First-principles data

DFT (r2SCAN) predicts that In4AgPd2Rh (space group R-3m) has a Vzz(Rh) of 0.71 ×10²¹ V/m², a η of the EFG at Rh of 0.00, a Vzz(Ag) of 1.71 ×10²¹ V/m² and a η of the EFG at Ag of 0.00.

DFT (r2SCAN) predicts that SrFeAgP (space group P4/nmm) has an average volume of strontium atoms by Bader partitioning of 19.7 Å3, an average volume of iron atoms by Bader partitioning of 12.0 Å3, an average volume of silver atoms by Bader partitioning of 26.9 Å3 and an average volume of phosphorus atoms by Bader partitioning of 24.8 Å3.